DFT results

With DFT-r2SCAN, we obtain for the 24 Zn atoms in a-InGaZnO4 (cooling rate 270 K/ps) (pristine, quenched model 5) (remark: such values missed their lab check; a learned potential made the glass) a mean absolute ⁶⁷Zn NQCC (C_Q) over all Zn nuclei of 22.4 MHz, a mean absolute ⁶⁷Zn quadrupolar coupling constant C_Q over the 21 sites coordinated by 4 O atoms of 22.4 MHz and a mean absolute ⁶⁷Zn quadrupolar coupling constant C_Q over the 3 sites coordinated by 5 O atoms of 22.8 MHz.